[G0W0@r2SCAN] K8Bi3Ta5O24 in Pm-3m, cubic, start: r²SCAN, carriers: electrons: electron mass by G0W0, in the lightest direction = 0.28 mₑ, electron mass by G0W0, in the heaviest direction = 0.28 mₑ, assured density-of-states mass of the electrons by G0W0 = 0.44 mₑ, complexity factor of the electrons by G0W0 = 2, assured complexity factor of the electrons by G0W0 = 2
[r2SCAN+U] V8O8(CO2)F8 in P-1, triclinic: energy of formation = -2.66 eV per atom
[r2SCAN] La2YGa2Al3O12 in I41/acd: shear modulus = 94 GPa, Young's modulus = 238 GPa
[r2SCAN+rVV10] CrB-type SrGe, (0 1 0) facet: surface energy = 0.53 J/m²